r2SCAN+rVV10 predicts that BaPtAs2 (space group P2/m) has a nearest neighbours (Pt–As) of 2.51 Å and a nearest neighbours (Ba–Pt) of 3.16 Å.
r2SCAN meta-GGA gives Sr2CuRh3O8 (space group Cm) a nearest neighbours (Cu–O) of 1.89 Å, a nearest neighbours (Rh–O) of 1.99 Å and a nearest neighbours (Sr–O) of 2.34 Å.
r2SCAN meta-GGA gives Ni<sub>5</sub>CuGa<sub>4</sub> (space group P4/mmm, No. 123) a nearest neighbours (Ni–Ga) of 2.43 Å and a nearest neighbours (Ni–Cu) of 2.46 Å.
r2SCAN meta-GGA gives CoNi<sub>9</sub>Pt<sub>2</sub> (space group P4/mmm, No. 123) a nearest neighbours (Co–Ni) of 2.44 Å, a nearest neighbours (Ni–Ni) of 2.44 Å and a nearest neighbours (Ni–Pt) of 2.55 Å.
r2SCAN meta-GGA predicts that Au2GaBi (space group Pmmn) has a nearest neighbours (Au–Ga) of 2.65 Å and a nearest neighbours (Au–Bi) of 3.00 Å.
r2SCAN meta-GGA predicts that CaAu6Al (space group P4/mmm) has a nearest neighbours (Au–Al) of 2.60 Å, a nearest neighbours (Au–Au) of 2.64 Å and a nearest neighbours (Ca–Au) of 3.13 Å.
r2SCAN+rVV10 predicts that Na<sub>3</sub>Ce<sub>3</sub>PaS<sub>8</sub> (space group R-3m, No. 166) has a nearest neighbours (Pa–S) of 2.74 Å, a nearest neighbours (Ce–S) of 2.85 Å and a nearest neighbours (Na–S) of 2.94 Å.
r2SCAN+rVV10 predicts that C22H32CoN2O10 (space group P1) has a nearest neighbours (H–O) of 0.98 Å, a nearest neighbours (H–C) of 1.08 Å, a nearest neighbours (C–O) of 1.25 Å, a nearest neighbours (C–C) of 1.38 Å, a nearest neighbours (N–C) of 1.47 Å and a nearest neighbours (Co–O) of 2.07 Å.
r2SCAN meta-GGA gives Ta<sub>4</sub>NbGeB<sub>2</sub> (space group I4/mcm, No. 140) a nearest neighbours (B–B) of 2.07 Å, a nearest neighbours (Ta–B) of 2.40 Å, a nearest neighbours (Nb–B) of 2.50 Å and a nearest neighbours (Ta–Ge) of 2.68 Å.
r2SCAN meta-GGA gives ZrCrP (space group P4/nmm, No. 129) a nearest neighbours (Cr–P) of 2.49 Å and a nearest neighbours (Zr–P) of 2.69 Å.
r2SCAN meta-GGA predicts that Ca<sub>5</sub>CrN<sub>5</sub> (space group C2/m, No. 12) has a nearest neighbours (Cr–N) of 1.72 Å and a nearest neighbours (Ca–N) of 2.33 Å.
r2SCAN meta-GGA gives Sc<sub>2</sub>SnAs (space group Cmcm, No. 63) a nearest neighbours (Sc–As) of 2.63 Å and a nearest neighbours (Sc–Sn) of 2.89 Å.